Calculated properties

- PSeSn (Immm): HSE06 volume 29.3 Å^3/atom
- NiIr3Co4 (C222): HISS calculated band gap Eg 0.00 eV
- Al4NP2Sb (P-4m2), (110) biaxial strain, ε = +1.6%: r2SCAN+SOC volume 19.5 Å^3/atom
- NaRa2O6Br (Fm-3m): N12-SX lowest zone-centre optic mode frequency (negative when imaginary) 91.44 cm-1
- AgAlZr (P-6m2), +0.75% uniaxial deformation along [0001]: MACE-MPA-0 (machine-learned potential) E_strain 0.308 meV/atom, tension-positive uniaxial stress 0.696 GPa
- SrTaN2 (R-3m): r²SCAN basal-plane ρλ 10.58 10⁻¹⁶ Ω m², product of resistivity and electron mean free path along the c direction 17.69 10⁻¹⁶ Ω m²
- SbTe3 (P4/mmm): PBEsol (remark: without LO-TO splitting) top zone-centre optical mode 153 cm-1
- AlBP2 (P3m1), -1% uniaxial deformation along [11-20]: r²SCAN length of lattice vector a 3.506 Å, c-axis length 5.994 Å, mass density 2.612 g/cc, mean distance to the closest neighbouring atom 2.083 Å, minimum first-shell coordination distance d_min of Al 2.256 Å, maximum first-shell bond length around aluminum 2.374 Å
- Al3InO8Zn2 (R-3m): HSE06+BSE n_BSE(589 nm) 1.897
- AlIn4Sb5 (I-4m2): PBEsol volume 33.5 Å^3/atom
- HfMgN2 (R-3m): r²SCAN volume 11.1 Å^3/atom
- Au3In (Pmmn): HSE06 (remark: without LO-TO splitting) top zone-centre optical mode 149 cm-1